Computed values

Calculations on Se_S in BaCuAsS4 [#82] (25% Se-doped) with r2SCAN yield a length of lattice vector a of 6.976 Å, a unit-cell edge length c of 8.060 Å, an average distance from the dopant site to its 2 nearest neighbors of 2.398 Å and a relative change in volume per atom of 3.538 %.

Calculations on Te_P (next to 1 Si) in ZrSiP2 [#1] (1 of 14 replaced) with r2SCAN yield a length of lattice vector a of 3.657 Å, a unit cell dimension b of 3.748 Å, a unit-cell edge length c of 5.428 Å, a mean distance between the dopant and the closest atom of 2.485 Å and a relative change in volume per atom of 3.022 %.

With r2SCAN, we obtain for Ta5RhPt4 [#123] a length of lattice vector a of 2.812 Å, a unit-cell edge length c of 20.28 Å, a density of 18.52 g/cm^3, a mean nearest-neighbour distance of 2.802 Å and a shortest interatomic distance of 2.778 Å.

Calculations on Si_As (9-fold site) in SrRh6As4 [#187] (1 of 12 replaced) with r2SCAN yield a length of lattice vector a of 7.230 Å, a unit-cell edge length c of 3.820 Å, an average distance from the dopant site to its 9 nearest neighbors of 2.486 Å and a relative change in volume per atom of -0.731 %.